Simulation summary

crystal & space group & functional & net magnetization [μ_B/atom] \\
\hline
Cu$_3$Ga$_2$(SeO$_3$)$_6$ & P2$_1$/c, no. 14 & DFT-r2SCAN & 0.00 \\
ScZrTiAl intermetallic & P4/nmm, no. 129 & DFT-r2SCAN & 0.00 \\
Cs6Au2I2Br & C2/m & r²SCAN+rVV10 & 0.09 \\
RhPt$_2$Cu intermetallic & I4/mmm, no. 139 & DFT-r2SCAN & 0.10 \\
Lu & R$\bar{3}$m, no. 166 & DFT-r2SCAN & 0.00 \\
thallium chromium tin fluoride Tl$_2$CrSnF$_6$ & Pmmn, no. 59 & r²SCAN+U & 0.00 \\
SrZnIrO5 & C2/c & DFT-r2SCAN & 0.00 \\
cerium copper phosphide Ce$_5$Cu$_{19}$P$_{12}$ & P31m, no. 157 & DFT-r2SCAN & 0.04 \\
CsRb2CeI8 & P2/m & r²SCAN+rVV10 & 0.01 \\
Ba6MgAu2 & Immm & DFT-r2SCAN & 0.05 \\
Ce$_2$CoNi$_2$ intermetallic & C2/m, no. 12 & DFT-r2SCAN & 0.02 \\
TlSn(SO4)2 & R-3 & DFT-r2SCAN & 0.00 \\